{"formula": "VCrC", "sg": "P3m1, trigonal", "xc": "r2SCAN", "imaginary part of the interband dielectric function at 0.5 eV": 50, "imaginary part of the interband dielectric function at 0.75 eV": 40, "imaginary part of the interband dielectric function at 1 eV": 44, "imaginary part of the interband dielectric function at 1.25 eV": 41, "imaginary part of the interband dielectric function at 1.5 eV": 35, "imaginary part of the interband dielectric function at 2 eV": 32}
{"formula": "LiNbPt₆", "sg": "P4/mmm, tetragonal", "xc": "r2SCAN", "imaginary part of the interband dielectric function at 3 eV": 25, "imaginary part of the interband dielectric function at 5 eV": 7.0}